First-principles data

Crystal & Symmetry & Theory & Average hole effective mass [m₀] \\
\hline
alpha-Ga4GeO8 & C2/m & r2SCAN, averaged at 300 K, over all directions & 5.31 \\